Calculated properties

DFT-PBEsol gives ordered Cd0.5Zn0.5Se (P3m1) (+1.5% shear strain between [1-100] and [0001]) (remark: doubtful: the differences between the cells may be largely numerical noise or rounding) a CBM effective mass of 0.07 m_0.

GLLB-SC predicts that Ba2BiSbO6 (Fm-3m) (+1.2% biaxial strain in the (001) plane) has a CBM effective mass of 0.36 m_0.

DFT-PBE predicts that ordered PbSe0.25Te0.75 (P3m1) has a CBM effective mass of 0.28 m_0.

DFT (LDA) gives Si8CGe7 (C2) a CBM effective mass of 0.27 m_0.

PBE+D3 gives cubic potassium antimonide (at 1 GPa) a CBM effective mass of 0.14 m_0.

DFT-PBEsol gives Pt3PO4F3 (R3) a CBM effective mass of 0.80 m_0.

DFT-PBE predicts that PbZrO3 (Amm2) (-2% uniaxial strain along [010]) has a CBM effective mass of 0.36 m_0.

DFT-r2SCAN gives ordered Hf0.5Zr0.5O2 (P-4m2) (+0.8% uniaxial strain along [110]) a CBM effective mass of 0.91 m_0.

SCAN gives famatinite-type Ga0.75Al0.25As (+2% uniaxial strain along [100]) a CBM effective mass of 0.06 m_0.

DFT-PBE predicts that NbCu3Se2S2 (Cmm2) (remark: doubtful) has a CBM effective mass of 1.15 m_0.

DFT-r2SCAN predicts that LaScO3 (P-3m1) has a CBM effective mass of 1.58 m_0.

DFT (LDA) predicts that AgK5S3 (P-62m) (on the lattice of K5AgSe3) has a CBM effective mass of 0.26 m_0.

DFT-PBEsol gives Sc2GeSiO7 (Cm) (remark: doubtful) a CBM effective mass of 2.40 m_0.

PW91 gives a sheet of ordered W0.5Mo0.5Se2 (-2% biaxial strain in its plane) a CBM effective mass of 0.66 m_0.

DFT-PBEsol predicts that Li3NaH8N4 (C2) (at 1.5 GPa) has a CBM effective mass of 0.52 m_0.

r2SCAN+rVV10 gives Zn2HfSnO6 (R3) (at 16 GPa) a CBM effective mass of 0.34 m_0.

DFT (LDA) gives TiSi3O8 (Cmmm) (-2.4% biaxial strain in the (100) plane) a CBM effective mass of 1.58 m_0.

GFN1-xTB (tight binding) predicts that W3MoSe8 (Pmm2) (-1.5% biaxial strain in the (010) plane) has a CBM effective mass of 0.58 m_0.

SCAN gives ordered WS1.25Se0.75 (Pm) (+3% biaxial strain in the (001) plane, other dimensions held) a CBM effective mass of 0.39 m_0.

DFT-PBEsol gives Ta2O5 (Cmmm) (+2% biaxial strain in the (100) plane, other dimensions held) (remark: doubtful) a CBM effective mass of 0.43 m_0.

DFT-PBE gives ordered MoS0.25Se1.75 (P3m1) (-0.5% biaxial strain in the (0001) plane) a CBM effective mass of 0.57 m_0.

mBJ predicts that ZnPbSeTe (P3m1) has a CBM effective mass of 0.47 m_0.

GFN1-xTB (tight binding) predicts that W4S3Se4Te (Cm) (-1.6% uniaxial strain along [010]) (remark: doubtful) has a CBM effective mass of 0.57 m_0.

DFT-r2SCAN predicts that monoclinic tungsten trioxide (P21/c) (+3.6% shear strain between [010] and [100]) (remark: doubtful: the cells may differ in a second way, such as a distortion that only some of them made, so their differences needn't come from the stated change) has a CBM effective mass of 0.42 m_0. When unstrained WO3 (P21/c) is measured, the electron mass is 0.9 m_e (298 K, approximate value).